* OH-terminated amorphous HfO2 (6.7 OH nm⁻²), reaction O-[C3H9Si]* + Hf(OtBu)4 → O-Hf(OtBu)3* + [C3H9Si]OtBu (Hf(OtBu)4 = tetrakis(tert-butoxo)hafnium) at a full inhibitor layer of (dimethylamino)trimethylsilane (bound by SiMe3(NMe2) + H* → SiC3H9* + C2H7N; 2.5 per nm²), less one molecule per cell,, 1.19 nm² cell, gas at 10 Pa: transition-state theory on r2SCAN+rVV10 (remark: not checked against measurements; an unconfirmed saddle; crowded by its periodic images; one patch of a glass that a learned potential made; with estimated vibrations) log10 of the prefactor of the reaction from the adsorbed state in s⁻¹ at 250 °C 8.9, base-10 logarithm of the unimolecular rate constant from the adsorbed state in s⁻¹ at 250 °C -9.2
* dried amorphous SiO2 surface exposing strained Si sites (free OH density 1.4 nm⁻²), reaction O-H* + Ge2H6 → O-GeH3* + GeH4, 1.45 nm² cell, gas at 10 Pa: transition-state theory on r2SCAN+rVV10 (remark: this method missed its lab check on sticking probabilities; one patch of a glass that a learned potential made; the slab has a lower form; with estimated vibrations) log10 of the prefactor of the reaction from the adsorbed state in s⁻¹ at 250 °C 11.2, base-10 logarithm of the unimolecular rate constant from the adsorbed state in s⁻¹ at 250 °C -9.6
* OH-terminated amorphous Al2O3 (7.2 OH nm⁻²), reaction O-H* + MoCp2H2 → O-MoH2(C5H5)* + CpH (MoCp2H2 = bis(cyclopentadienyl)dihydridomolybdenum) at a full inhibitor layer of aniline (bound by aniline + OH* → C6H6N* + H2O; 4.5 per nm²), less one molecule per cell,, 1.11 nm² cell, gas at 10 Pa: transition-state theory on r2SCAN+rVV10 (remark: not checked against measurements; from a constrained structure, not a true saddle; one patch of a glass that a learned potential made; the slab has a lower form; with estimated vibrations) log10 of the prefactor of the reaction from the adsorbed state in s⁻¹ at 250 °C 12.3, base-10 logarithm of the unimolecular rate constant from the adsorbed state in s⁻¹ at 250 °C -46.3
* amorphous Si3N4 with 4.3 NH2 and 4.3 NH per nm², reaction RuCpEt(CO)2 → Ru(C5H5)Et(CO)* + CO (RuCpEt(CO)2 = dicarbonyl(cyclopentadienyl)(ethyl)ruthenium) at a full inhibitor layer of acetylacetone (enol) (bound by Hacac + NH2* → C5H7O2* + NH3; 3.4 per nm²), 1.16 nm² cell, gas at 10 Pa: transition-state theory on r2SCAN+rVV10 (remark: not checked against measurements; a structure isn't fully relaxed; from a constrained structure, not a true saddle; its edge-sharing tetrahedra may be unusually reactive; one patch of a glass that a learned potential made; the slab has a lower form; with estimated vibrations) log10 of the prefactor of the reaction from the adsorbed state in s⁻¹ at 250 °C 13.5, base-10 logarithm of the unimolecular rate constant from the adsorbed state in s⁻¹ at 250 °C -59.0
* clean Cu(111), reaction HfCp(NMe2)3 → Hf(C5H5)(NMe2)2* + NMe2* (HfCp(NMe2)3 = (cyclopentadienyl)tris(dimethylamido)hafnium) at a full inhibitor layer of 1-hexyne (bound by BuCCH → C6H9* + ½ H2; 6.1 per nm²), 1.48 nm² cell, gas at 10 Pa: transition-state theory on r2SCAN+rVV10 (remark: not checked against measurements; a surface atom is drawn up, over an unknown barrier; from a constrained structure, not a true saddle; its electronic state is in doubt; with estimated vibrations) log10 of the prefactor of the reaction from the adsorbed state in s⁻¹ at 250 °C 9.8, base-10 logarithm of the unimolecular rate constant from the adsorbed state in s⁻¹ at 250 °C -33.3
* clean W(110), reaction [C4H7O]* + HfCp(NMe2)3 → NMe2* + [C4H7O]Hf(C5H5)(NMe2)2* (HfCp(NMe2)3 = (cyclopentadienyl)tris(dimethylamido)hafnium) at a full inhibitor layer of butanal (bound by butanal → C4H7O* + ½ H2; 4.0 per nm²), 1.48 nm² cell, gas at 10 Pa: transition-state theory on r2SCAN+rVV10 (remark: not checked against measurements; from a constrained structure, not a true saddle; with estimated vibrations) log10 of the prefactor of the reaction from the adsorbed state in s⁻¹ at 250 °C 8.2, base-10 logarithm of the unimolecular rate constant from the adsorbed state in s⁻¹ at 250 °C -33.1
* bare Ru(0001), reaction Hf(NEtMe)4 → Hf(NEtMe)3* + NEtMe* (Hf(NEtMe)4 = tetrakis(ethylmethylamido)hafnium) at a full inhibitor layer of butylphosphonic acid (bound by BuPO3H2 → PC4H10O3* + ½ H2; 5.7 per nm²), less one molecule per cell,, 1.57 nm² cell, gas at 10 Pa: transition-state theory on r2SCAN+rVV10 (remark: not checked against measurements; a surface atom is drawn up, over an unknown barrier; from a constrained structure, not a true saddle; the reference layer relaxed to a lower form; with estimated vibrations) log10 of the prefactor of the reaction from the adsorbed state in s⁻¹ at 250 °C 9.7, base-10 logarithm of the unimolecular rate constant from the adsorbed state in s⁻¹ at 250 °C -53.9
* amorphous WO3 with 4.1 OH per nm² (a model of tungsten's native oxide), reaction RuCpEt(CO)2 → Ru(C5H5)Et(CO)* + CO (RuCpEt(CO)2 = dicarbonyl(cyclopentadienyl)(ethyl)ruthenium), 1.46 nm² cell, gas at 10 Pa: transition-state theory on r2SCAN+rVV10 (remark: this method missed its lab check on sticking probabilities; may be too low, as electrons probably enter the slab's coarsely sampled conduction band; one patch of a glass that a learned potential made; with estimated vibrations) log10 of the prefactor of the reaction from the adsorbed state in s⁻¹ at 250 °C 13.2, base-10 logarithm of the unimolecular rate constant from the adsorbed state in s⁻¹ at 250 °C -5.2
* clean Mo(110), reaction SiMe3(NEt2) → SiMe3* + NEt2* (SiMe3(NEt2) = (diethylamino)trimethylsilane), 1.12 nm² cell, gas at 10 Pa: transition-state theory on r2SCAN+rVV10 (remark: this method missed its lab check on sticking probabilities; with estimated vibrations) log10 of the prefactor of the reaction from the adsorbed state in s⁻¹ at 250 °C 11.1, base-10 logarithm of the unimolecular rate constant from the adsorbed state in s⁻¹ at 250 °C 7.1